{"compound": "tetragonal AlGe2PdSr", "space_group": "I-4m2", "method": "r²SCAN+SOC", "energy of formation [eV per atom]": -0.63}
{"compound": "Mg4TaO5", "space_group": "I4/m", "method": "DFT (r2SCAN)", "volume [Å³ per atom]": 9.8}
{"compound": "orthorhombic Ag2O4Te", "space_group": "Fddd", "method": "MACE-MPA-0 (machine-learned potential)", "remark": "doubtful: it relaxed to a cell whose proportions differ from the given one's by over 8%; without LO-TO splitting", "top optical phonon [cm⁻¹]": 700}
{"compound": "rhombohedral CaGe2Ir", "space_group": "R-3m", "method": "DFT (r2SCAN)", "remark": "without LO-TO splitting", "top optical phonon [cm⁻¹]": 219}
{"compound": "tetragonal Au2BiIn2Sb", "space_group": "P-4m2", "method": "hybrid DFT (HSE06)", "energy of formation [eV per atom]": -0.10}
{"compound": "Y6BiO12", "space_group": "R-3", "system": "-1.6% uniaxial strain along [0001]", "method": "hybrid DFT (HSE06)", "density of states within about 0.4 eV of the Fermi level [states/eV per atom]": 0.464, "energy relative to the unstrained cell [meV/atom]": 2.438, "uniaxial stress, positive in tension [GPa]": -3.540}
{"compound": "orthorhombic Cl4CsK2Li", "space_group": "Cmmm", "method": "DFT (r2SCAN)", "energy of formation [eV per atom]": -2.13}
{"compound": "orthorhombic Ga3N7Sc4", "space_group": "Immm", "method": "DFT (r2SCAN)", "remark": "doubtful: two programs disagree under PBEsol", "lowest optical phonon at the zone centre (negative if imaginary) [cm⁻¹]": -81.59}
{"compound": "triclinic Cl4SW", "space_group": "P-1", "system": "at 1.5 GPa", "method": "HSE06+D3(BJ)", "calculated smallest direct gap [eV]": 2.634}
{"compound": "cubic CuNi4Ti", "space_group": "F-43m", "system": "on the lattice of ScNi4Cu", "method": "hybrid DFT (HSE06)", "remark": "doubtful", "density of states within about 0.2 eV of the Fermi level [states/eV per atom]": 0.425}
{"compound": "tetragonal C4CaHgN4S4", "space_group": "I-4", "method": "OFR2", "mean electron mass [electron masses]": 1.76}
{"compound": "tetragonal AlGeMn", "space_group": "I4mm", "system": "on the lattice of MnAlSi", "method": "hybrid DFT (HSE06)", "lowest optical phonon at the zone centre (negative if imaginary) [cm⁻¹]": 259.1}
{"compound": "rhombohedral BSe", "space_group": "R-3m", "system": "-1% biaxial strain in the (0001) plane", "method": "PBEsol on HSE06 bands+SOC", "electron mobility at 300 K (mean over directions) [cm²/(V s)]": 535.4, "electron mobility at 300 K (in the strained plane, on average) [cm²/(V s)]": 583.7, "electron mobility at 300 K (normal to the strained plane) [cm²/(V s)]": 438.8, "hole mobility at 300 K (in the strained plane, on average) [cm²/(V s)]": 154.5}
{"compound": "rhombohedral Br2HK", "space_group": "R-3m", "method": "DD-r²SCANH", "calculated band gap [eV]": 7.77}
{"compound": "Nb2Ni4Al3Ge3", "space_group": "I4/mmm", "system": "at 10 GPa", "method": "DFT (PBEsol)", "lowest optical phonon at the zone centre (negative if imaginary) [cm⁻¹]": 101.2}
{"compound": "rhombohedral Au8F6O", "space_group": "R-3", "method": "DFT (PBEsol)", "remark": "without LO-TO splitting", "top optical phonon [cm⁻¹]": 366}